Simulation summary

YHCl2 in P63/mmc, -0.5% uniaxial strain along [1-100]
functional: rVV10
electron effective mass m*: 0.80 mₑ

Zr3TiO8 in P-43m, -2.4% biaxial strain in the (001) plane
functional: MN15-L
remark: doubtful
electron effective mass m*: 2.62 mₑ

Mg3BeN2O in P4/mmm
functional: PBEsol+U
electron effective mass m*: 0.24 mₑ

C4OS5 in Pc
functional: r2SCAN+D3(BJ)
electron effective mass m*: 1.55 mₑ